LiLa2NbO6 (P21/c), +1.2% biaxial strain in the (001) plane by hybrid DFT (HSE06) => calculated E_gap 5.11 eV
L12 TiPd3, under biaxial strain of -1.2% in the (111) plane by DFT-LDA => minimum optical phonon frequency ω_min at the Γ point (imaginary modes negative) 146.0 cm⁻¹
tetragonal Ag4In3 intermetallic (I4/mmm), pressure: 20 GPa by MACE-MPA-0 (machine-learned potential) => average volume per atom 17.2 Å³/atom
ZrTi2V6 (C2/m), at 5 GPa by SevenNet-l3i5 (machine-learned potential) => average volume per atom 14.7 Å³/atom
SrLa2Te2F4 (I4/mmm), +2% uniaxial strain along [001], other dimensions held by PET-OMat-S (machine-learned potential) => energy difference ΔE with respect to the unstrained lattice 2.625 meV atom⁻¹, uniaxial normal stress (compression negative) 1.874 GPa
triclinic magnesium cadmium zinc oxide MgCd2Zn2O5 (P1), P1 ordering by hybrid DFT (HSE06) => mass density 5.625 g/cm^3, average nearest-neighbour interatomic distance 2.019 Å, unit cell dimension a 5.796 Å, cell length b 5.822 Å, lattice parameter c 8.998 Å
Ba2CuSi2O7 (P-421m), at 4 GPa by DFT (r2SCAN) => largest local spin magnetic moment μ_spin 0.700 μ_B
triclinic Sr10N4SeS3 (P1), under biaxial strain of -2% in the (010) plane by hybrid DFT (HSE06) => average volume per atom 24.7 Å³/atom
triclinic C16H30Si2 (P-1), pressure: 0.5 GPa by HSE06+D3(BJ) (remark: doubtful) => conduction-band effective mass 6.63 m₀
gamma′-Ni3Al (Pm-3m), +1.6% strain applied along the [111] axis by hybrid DFT (HSE06) => calculated E_gap 0.00 eV [observed: unstrained Ni3Al (Cu3Au type, Pm-3m): band gap = 0 eV (a metal, no gap)]
tetragonal Ni9InSn2 intermetallic (P4/mmm) by MS-PBEl => magnetic moment per atom 0.12 μB/atom
monoclinic indium gallium aluminum oxide InGaAl3O8 (Cm) by DFT-LDA (remark: doubtful: it includes the strain energy of another functional's geometry) => E_form -2.71 eV atom⁻¹
c-HfO2 by DFT (r2SCAN) => bulk modulus B0 271 GPa [observed: HfO2 (PbCl2 type, Pnma): bulk modulus = 340 GPa]
orthorhombic PN2F5 (Immm) by rev-vdW-DF2 => conduction-band effective mass 1.40 m₀
trigonal cesium lithium zirconium fluoride CsLiZrF6 (P312) by PET-MAD-S 1.6 (machine-learned potential) => bulk modulus B0 27 GPa
β-Si3N4, -2.4% strain applied along the [0001] axis by HSE06@PBE => calculated min. direct gap 6.382 eV [observed: unstrained Si3N4 (γ, spinel, Fd-3m): band gap = 5.05 eV]
ErAl2 (Fd-3m), +2.4% biaxial strain in the (001) plane, other dimensions held by DFT (PBEsol) => magnetic moment per atom 0.83 μB/atom [observed: unstrained ErAl2 (MgCu2 type (C15), Fd-3m): saturation moment per atom = 2.37 μB (0 K)]
trigonal GeSi5 (P-3m1), +2% strain along the [0001] axis, no transverse cell relaxation by DFT (r2SCAN) => minimum optical phonon frequency ω_min at the Γ point (imaginary modes negative) 62.49 cm⁻¹
tetragonal ruthenium bismuth bromide RuBi4Br2 (I4/m) by r2SCAN+D3(BJ) (remark: doubtful: the cell's symmetry or starting geometry may have kept it from a lower structure) => unit cell dimension a 11.39 Å, mass density 8.273 g/cm^3
tetragonal Ti3AuIn2 intermetallic (P4/mmm), under biaxial strain of +1.5% in the (001) plane by WC => calculated E_gap 0.00 eV
TiRuNi3Al3 (Amm2), +1.6% uniaxial strain along [100], other dimensions held by DFT (PBEsol) => calculated E_gap 0.00 eV
La2Al (Pnma), on the lattice of La2Pt by BLYP => average DOS within approximately ±0.4 eV of the Fermi level 1.116 states/eV per atom
monoclinic Al6N3As2Sb (Cm) by PET-MAD-S 1.6 (machine-learned potential) => bulk modulus B0 106 GPa
tetragonal RaAgSCl (P4/nmm) by DFT (r2SCAN) => directional harmonic mean hole mass ⟨1/mh*⟩⁻¹ 1.519 m₀, modulus of rigidity (Hill average) 14.54 GPa, Young's modulus (Voigt–Reuss–Hill average) 39.05 GPa, C11 58.82 GPa, C12 29.45 GPa
orthorhombic IrNiZn6 intermetallic (Pmm2) by optB86b-vdW => average DOS within approximately ±0.2 eV of the Fermi level 0.339 states/eV per atom
tetragonal MnFe2Ni intermetallic (P4/mmm), under biaxial strain of -0.8% in the (001) plane by DFT (r2SCAN) (remark: doubtful) => average volume per atom 12.1 Å³/atom
tetragonal InSnBi intermetallic (I4mm) by hybrid DFT (HSE06) => average DOS within approximately ±0.2 eV of the Fermi level 0.462 states/eV per atom, average electron speed at the Fermi level 11.85 10⁵ m/s
tetragonal Pt5Ni intermetallic (P4/mmm), antiferromagnetic order between adjacent (110) planes by DFT-LDA => average DOS within approximately ±0.4 eV of the Fermi level 1.566 states/eV per atom, largest local spin magnetic moment μ_spin 0.000 μ_B
hexagonal palladium titanium nickel germanide PdTiNi2Ge2 (P-6m2) by PET-OMat-S (machine-learned potential) => average volume per atom 14.1 Å³/atom
tetragonal Hf2Mn intermetallic (I4/mmm) by HSEsol+SOC => average volume per atom 17.5 Å³/atom
tetragonal zinc indium antimonide Zn2InSb2 (I4/mmm), under biaxial strain of +2.4% in the (110) plane by HSE12s => calculated E_gap 0.00 eV
monoclinic lead gallium fluoride PbGaF5 (C2/c) by DFT (PBEsol) => mass density 5.520 g/cm^3, average nearest-neighbour interatomic distance 1.964 Å, unit cell dimension a 9.295 Å, cell length b 6.795 Å, lattice parameter c 7.804 Å, lattice parameter β (conventional cell) 114.8 °